{"formula": "(010) In₂La₂Pd surface", "sg": "C2/m, #12", "case": "4.0 Å thick", "xc": "r²SCAN", "density of states N(E) averaged over approximately E_F ± 0.2 eV [states/eV per atom]": 0.978}